| formula | system | method | remark | ⁶⁷Zn quadrupole coupling C_Q (eQV_zz/h) [MHz] | quadrupolar asymmetry parameter ηQ |
|---|---|---|---|---|---|
| amorphous Ga-Zn oxide (Ga:Zn = 1:5) | Zn atom (bonded to 4 O; 3.91 Å from the defect) at interstitial H (charge +1; as a hydroxyl; nearest metals Zn at 2.3 Å, Zn at 2.4 Å, Zn at 2.4 Å, Ga at 2.6 Å and Zn at 3.1 Å) | r2SCAN | such values missed their lab check; a learned potential made the glass; includes a lasting rearrangement of the glass | -36.3 | 0.53 |